Simulation summary

NaPb3Ta2O9 (P-3m1) / r²SCAN / density 9.186 g cm⁻³ / mean nearest-neighbor separation 2.129 angstrom / lattice constant a 5.799 angstrom / unit-cell edge length c 7.140 angstrom / mean bond length between the Pb site and its 12 nearest neighbours 2.917 angstrom
CBr3F3Ge (C2/m), under 1 GPa / ωB97X / computed min. direct gap 9.680 eV
Ge2TeS3 (C2), ε_[010] = -0.5%, uniaxial / HSE / computed bandgap 2.6 eV
PrAg2In (Fm-3m) / SevenNet-l3i5 (machine-learned potential) (remark: not the ground state) / formation energy per atom -0.4 eV/atom
KGaPbS4 (I-4) / DD-r2SCANH / computed bandgap 3.1 eV
CoRu2Sb (Fm-3m), +3% (111) biaxial strain, out-of-plane dimension fixed / GGA-PBEsol / DOS within ~0.2 eV of EF 1.080 states/eV per atom / average vF 2.045 10⁵ m/s / spin polarisation near the Fermi level -46.58 % / maximum site-projected spin moment 1.858 μ_B / magnetocrystalline anisotropy energy (MAE, easy axis positive) -0.021 meV/atom / volumetric magnetocrystalline anisotropy Kmc (positive for easy axis, negative for easy plane) -0.227 MJ/m³
Sc6Sn2C (P-3m1), keeping the Sc6Sn2O lattice / r²SCAN (remark: doubtful: the average over energy may be far from the value at the Fermi level itself, and can even change the other way) / DOS within ~0.2 eV of EF 1.154 states/eV per atom
Ga3Al3P2Sb4 (Cm) / GGA-PBEsol / average volume per atom 26 Å3/atom